First-principles data

SCAN+rVV10 run on Sb2TeSeBr2 [Pm, No. 6] finished: energy of mixing from SbTeBr and SbSeBr in the P3m1 structure = 4.383 meV/atom